Crystal & Space group & System & Theory & Mean linear thermal expansion from 300 K to 2400 K in dynamics under a universal potential [10⁻⁶/K] \\
\hline
SrSc$_{2}$ThO$_{6}$ & Pmc2$_{1}$, No. 26 & temperature: 2400 & PET-MAD & 13.0 \\